DFT results

optB88-vdW//rev-vdW-DF2 run on adsorbed NH on the (111) surface of copper, 0.9 nm² surface supercell finished: ΔEf per adsorbate at 1.1 nm^-2 vs. NH3(g) and H2(g), mean = 0.66 eV, ΔEf per adsorbate at 4.4 nm^-2 vs. NH3(g) and H2(g), mean = 0.66 eV
ωB97M-V//ωB97X-D3(BJ) run on gaseous HfF4(OMe2), name: (dimethyl ether)tetrafluorohafnium (remark: not checked against measurements) finished: IE_v = 11.75 eV, adiabatic ionization energy (cation is a weakly bound complex of fragments) = 10.40 eV
r2SCAN-D4/SMD//B3LYP-D4 with 12 explicit outer waters run on complexation reaction [MoO4]²⁻ + C6H5NO2 = [MoO3(C6H4NO2)(OH)]²⁻ in water, ligand, in any protonation state: picolinate (remark: not checked against measurements, and ωB97M-V/SMD's mean absolute error on binding constants is 1.8 log units) finished: log K at 25 °C = -1.3
ωB97M-V//ωB97X-D3(BJ) run on loss of neutral OH from AlH(OH)⁻ to form AlH⁻ in the gas phase (remark: not checked against measurements) finished: dissociation energy at 0 K = 4.94 eV
r2SCAN molecular dynamics run on (100) face of TaC with no adsorbed species, recoil ejection of C from the surface, outermost C atom with 5 C-Ta bonds to the surface, 9.255 eV recoil along the outward surface normal, 0.79 nm² cell, 0 K, single trajectory finished: elevation of C relative to its starting height at an elapsed time of 4.48 fs = 0.54 Å, elevation of C relative to its starting height at an elapsed time of 9.33 fs = 1.07 Å, elevation of C relative to its starting height at an elapsed time of 13.99 fs = 1.52 Å, elevation of C relative to its starting height at an elapsed time of 20.88 fs = 2.04 Å, elevation of C relative to its starting height at an elapsed time of 29.58 fs = 2.57 Å, elevation of C relative to its starting height at an elapsed time of 38.38 fs = 3.02 Å
HSE06 on r2SCAN geometries run on a-InGaZnO4 at a low density of 5.24 g/cm³, Zn atom (neighbours O at 1.91, 1.98 and 2.06 Å; nearest metal Ga at 2.83 Å; 2.35 Å from the defect) at an O vacancy holding one H (charge 0; as H on metal; the missing O was bonded to 2 In and 2 Zn; nearest metals In at 2.1 Å, Zn at 2.4 Å, In at 2.4 Å, Zn at 2.6 Å and Ga at 4.1 Å) (remark: not checked against measurements; a learned potential made the glass; the isotropic part lacks core polarization; this form is never the stable one in HSE06) finished: ⁶⁷Zn Fermi contact coupling constant = 70.1 MHz, ⁶⁷Zn hyperfine principal value (smallest in magnitude) = 62.8 MHz, ⁶⁷Zn hyperfine tensor eigenvalue of second-largest magnitude = 66.4 MHz, principal value of A(⁶⁷Zn) with the largest magnitude = 81.1 MHz
transition-state theory on r2SCAN+rVV10 run on amorphous SiO2 surface with an OH density of 4.1 nm⁻², reaction O-H* + MoCl5 → O-MoCl4* + HCl at a full inhibitor layer of 1,3-diisopropylimidazol-2-ylidene (bound by IiPr + H* → C9H17N2*; 0.7 per nm²), 1.45 nm² supercell, gas pressure 10 Pa (remark: not checked against measurements; one patch of a glass that a learned potential made; the slab has a lower form; with estimated vibrations) finished: −kB d ln k_des/d(1/T) of the gaseous product at 400 °C = 0.47 eV, log10 of the frequency factor for desorption of the gaseous product in s⁻¹ at 400 °C = 14.3, 400 °C desorption rate constant of the gaseous product, as log10(k/s⁻¹) = 10.8
ωB97X-D3(BJ) run on gaseous Ti(MeCp)Br3⁺, doublet, cation of: tribromo(methylcyclopentadienyl)titanium finished: largest Br-Ti-MeCp angle = 115 degrees